Formula & Space group & Case & Method & Remark & Result \\
\hline
Sn5SSe5Te4 & P3m1 & - & TM & - & density of states within about 0.4 eV of the Fermi energy 0.268 states/eV per atom \\
Fe2VC & Pna2_1 & -0.75% strain applied along the [100] axis & PBEsol & - & density of states within about 0.4 eV of the Fermi energy 0.967 states/eV per atom; spin polarisation near the Fermi level -14.73 %; maximum local spin moment 0.725 Bohr magnetons; elastic strain energy 0.600 meV/atom; uniaxial tensile stress (negative in compression) -2.558 GPa \\
RuTiSb2O8 & Amm2 & with the lattice vectors of TiRuBi2O8 & r²SCAN & - & density of states within about 0.4 eV of the Fermi energy 0.382 states/eV per atom \\
TiWO4 & I4_1md & - & LDA & doubtful: the average over energy may be far from the value at the Fermi level itself, and can even change the other way & density of states within about 0.4 eV of the Fermi energy 0.529 states/eV per atom \\